According to PBEsol, Ga3PdSr in Cmcm has a formation enthalpy of -0.64 eV atom⁻¹. According to r2SCAN, Sm(CO3)(OH) in P212121 (remark: 4f levels left out) has a calculated bandgap energy of 6.06 eV.